Computed values

r2SCAN + one-dimensional multiphonon theory with HSE06 coupling predicts that B_i in monoclinic HfO2 (P21/c) (M_tot = 1 μ_B at q = -2, M_tot = 0 μ_B at q = -3, metastable state at q = -2) (remark: one charge is never the lowest (negative U); depends on where the coupling is taken; such values missed their lab check badly, and real capture can be far faster) has a direct non-radiative multiphonon capture cross-section for electrons at room temperature, defect initially in charge state -2 of 5.9e-19 cm².
HISS + one-dimensional multiphonon theory with HSE06 coupling predicts that Ge on Si's site next to a vacancy of N in beta-Si3N4 (P63/m) (on the N site with 3 Si neighbours at a mean 1.73 Å, net spin 1 μB at charge 0 and 0 μB at charge -1, in a metastable form at charge -1) (remark: other routes probably dominate; such values missed their lab check badly, and real capture can be far faster) has a hole capture cross-section σ_p at room temperature via direct multiphonon emission, defect charge q = -1 before capture of 4.7e-23 cm².
DD-r2SCAN + one-dimensional multiphonon theory with HSE06 coupling predicts that Os_Ga in GaN (net magnetization 0 μB (q = +1), 1 μB (q = 0)) (remark: other routes probably dominate; such values missed their lab check badly, and real capture can be far faster) has a direct non-radiative multiphonon capture cross-section for electrons at room temperature, defect initially in charge state +1 of 1.4e-14 cm².